Calculated properties

Within harmonic transition-state theory on rev-vdW-DF2, CH3I* → CH3* + I* on the N-terminated ε-TaN(10-11) surface (remark: this method missed its lab check on barriers) is found to have a log10 kf(200 °C) in s⁻¹ of 7.9, a log10 kf(300 °C) in s⁻¹ of 8.7, a log10 kf(400 °C) in s⁻¹ of 9.3, a log10(k_rev/s⁻¹) at 300 °C, per site at unit coverages of -10.2 and a log10 of the reactive sticking coefficient at 300 °C of 0.0.
the elementary step CH3C(C)O* + * → CH3CO* + C* on Co(0001) was studied in harmonic transition-state theory on r²SCAN+rVV10//rev-vdW-DF2 (remark: the same calculation in rev-vdW-DF2 missed its lab check on barriers), where its log10 kf(200 °C) in s⁻¹ equals 1.6, its log10 kf(300 °C) in s⁻¹ equals 3.5, its log10 kf(400 °C) in s⁻¹ equals 4.9 and its log10(k_rev/s⁻¹) at 300 °C, per site at unit coverages equals 8.3.
the CH3C(CH2)N + O → CH3C(CH)N + OH reaction with all species adsorbed on Mo(110) was studied in harmonic transition-state theory on rev-vdW-DF2 (remark: this method missed its lab check on barriers), where its log10(kf/s⁻¹) at 200 °C, per site at unit coverages equals 0.6, its log10(kf/s⁻¹) at 300 °C, per site at unit coverages equals 2.8, its log10(kf/s⁻¹) at 400 °C, per site at unit coverages equals 4.3 and its log10(k_rev/s⁻¹) at 300 °C, per site at unit coverages equals 8.7.
Within harmonic transition-state theory on RPBE//rev-vdW-DF2, CH3O(ads) → HCHO(ads) + H(ads) on Al-terminated RuAl(100) (remark: a structure isn't fully relaxed) is found to have a log10 kf(200 °C) in s⁻¹ of -0.2, a log10 kf(300 °C) in s⁻¹ of 2.1, a log10 kf(400 °C) in s⁻¹ of 3.8 and a log10(k_rev/s⁻¹) at 300 °C, per site at unit coverages of 5.9.
Within harmonic transition-state theory on rev-vdW-DF2, the reaction HCl* + O* → OH* + Cl* on Ir(111) (remark: this method missed its lab check on barriers) is found to have a log10(kf/s⁻¹) at 200 °C, per site at unit coverages of 11.0, a log10(kf/s⁻¹) at 300 °C, per site at unit coverages of 11.1, a log10(kf/s⁻¹) at 400 °C, per site at unit coverages of 11.1 and a log10(k_rev/s⁻¹) at 300 °C, per site at unit coverages of 5.4.
tmm ligand loss from Ru(tmm)(CO)3* to give Ru(CO)3* and tmm* on Ru(10-15) (tmm: trimethylenemethane) was studied in harmonic transition-state theory on RPBE//rev-vdW-DF2 (remark: an earlier saddle may be higher; it probably has a faster way to split; no saddle was found on the path), where its log10 kf(200 °C) in s⁻¹ equals 12.9, its log10 kf(300 °C) in s⁻¹ equals 13.1, its log10 kf(400 °C) in s⁻¹ equals 13.1, its log10(k_rev/s⁻¹) at 300 °C, per site at unit coverages equals 3.2 and its log10 of the reactive sticking coefficient at 300 °C equals 0.0.
Within harmonic transition-state theory on rev-vdW-DF2, the reaction Mo((CH3)3CN)(N(CH3)2)2* → Mo((CH3)3CN)(N(CH3)2)* + N(CH3)2* on Si-terminated tetragonal MoSi2(112) (remark: this method missed its lab check on barriers; the barrier may be too low, as DFT didn't follow the whole path) is found to have a log10 kf(200 °C) in s⁻¹ of 11.3, a log10 kf(300 °C) in s⁻¹ of 11.7, a log10 kf(400 °C) in s⁻¹ of 11.9 and a log10(k_rev/s⁻¹) at 300 °C, per site at unit coverages of 4.1.
H loss from SiH2* to give SiH* and H* on the Si-terminated (210) facet of HfSi (axis convention b < c < a) was studied in harmonic transition-state theory on RPBE//rev-vdW-DF2, where its log10 kf(200 °C) in s⁻¹ equals 7.8, its log10 kf(300 °C) in s⁻¹ equals 8.8, its log10 kf(400 °C) in s⁻¹ equals 9.5 and its log10(k_rev/s⁻¹) at 300 °C, per site at unit coverages equals 11.7.
the CH3CH2OH + F → CH3CH2O + HF reaction with all species adsorbed on Rh(111) was studied in harmonic transition-state theory on r²SCAN+rVV10//rev-vdW-DF2 (remark: the same calculation in rev-vdW-DF2 missed its lab check on barriers; a lower minimum lies just before the saddle; the slab's lower magnetic state isn't used), where its log10(kf/s⁻¹) at 200 °C, per site at unit coverages equals 11.6, its log10(kf/s⁻¹) at 300 °C, per site at unit coverages equals 11.9 and its log10(kf/s⁻¹) at 400 °C, per site at unit coverages equals 12.2.
the reaction CHCHCHC* → CHCHC* + CH* on Al-terminated θ-CuAl2(001) was studied in harmonic transition-state theory on optB88-vdW//rev-vdW-DF2 (remark: the same calculation in rev-vdW-DF2 missed its lab check on barriers), where its log10 kf(200 °C) in s⁻¹ equals 2.0, its log10 kf(300 °C) in s⁻¹ equals 4.0, its log10 kf(400 °C) in s⁻¹ equals 5.4 and its log10(k_rev/s⁻¹) at 300 °C, per site at unit coverages equals -0.9.
the reaction cyclo[CH(SiH3)CHCHCHCH]* → cyclo[CH(SiH2)CHCHCHCH]* + H* on Si-terminated C49-TiSi2(021) (axes a < c < b) was studied in harmonic transition-state theory on optB88-vdW//rev-vdW-DF2 (remark: the same calculation in rev-vdW-DF2 missed its lab check on barriers), where its log10 kf(200 °C) in s⁻¹ equals 10.1, its log10 kf(300 °C) in s⁻¹ equals 10.8, its log10 kf(400 °C) in s⁻¹ equals 11.3, its log10(k_rev/s⁻¹) at 300 °C, per site at unit coverages equals 9.8 and its log10 of the reactive sticking coefficient at 300 °C equals 0.0.
the reaction SiHCH3* → SiCH3* + H* on Si-terminated TaSi2(10-12) was studied in harmonic transition-state theory on optB88-vdW//rev-vdW-DF2 (remark: the same calculation in rev-vdW-DF2 missed its lab check on barriers; the surface itself rearranges), where its log10 kf(200 °C) in s⁻¹ equals 11.2, its log10 kf(300 °C) in s⁻¹ equals 11.5 and its log10 kf(400 °C) in s⁻¹ equals 11.8.
Within harmonic transition-state theory on r²SCAN+rVV10//rev-vdW-DF2, the SiCl3OH_ads → SiCl3_ads + OH_ads step on the Ru/Si-terminated surface of CsCl-type RuSi(110) (remark: the same calculation in rev-vdW-DF2 missed its lab check on barriers; DFT didn't follow the whole path) is found to have a log10 kf(200 °C) in s⁻¹ of 3.6, a log10 kf(300 °C) in s⁻¹ of 5.2, a log10 kf(400 °C) in s⁻¹ of 6.3, a log10(k_rev/s⁻¹) at 300 °C, per site at unit coverages of 2.7 and a log10 of the reactive sticking coefficient at 300 °C of -6.0.
Ti(NH2)(HI)* dissociation into Ti(NH2)* and HI* on the N/Ti-terminated TiN(100) surface was studied in harmonic transition-state theory on optB88-vdW//rev-vdW-DF2 (remark: the same calculation in rev-vdW-DF2 missed its lab check on barriers), where its log10 kf(200 °C) in s⁻¹ equals 6.0, its log10 kf(300 °C) in s⁻¹ equals 7.3 and its log10 kf(400 °C) in s⁻¹ equals 8.3.
the reaction Al(CH3)(Cp)* → Al(CH3)* + (Cp)* on Al-terminated γ-TiAl(110) was studied in harmonic transition-state theory on optB88-vdW//rev-vdW-DF2 (remark: the same calculation in rev-vdW-DF2 missed its lab check on barriers), where its log10 kf(200 °C) in s⁻¹ equals 10.1, its log10 kf(300 °C) in s⁻¹ equals 10.6, its log10 kf(400 °C) in s⁻¹ equals 11.0 and its log10(k_rev/s⁻¹) at 300 °C, per site at unit coverages equals 7.1.
the dissociation of cyclo[CCCHCHCH]* into cyclo[CCCCHCH]* and H* on Sc/Si-terminated ScSi(010) (c < a < b setting) was studied in harmonic transition-state theory on r²SCAN+rVV10//rev-vdW-DF2 (remark: the same calculation in rev-vdW-DF2 missed its lab check on barriers; the barrier may be too low, as DFT didn't follow the whole path), where its log10 kf(200 °C) in s⁻¹ equals -1.4, its log10 kf(300 °C) in s⁻¹ equals 1.0, its log10 kf(400 °C) in s⁻¹ equals 2.8 and its log10(k_rev/s⁻¹) at 300 °C, per site at unit coverages equals 2.3.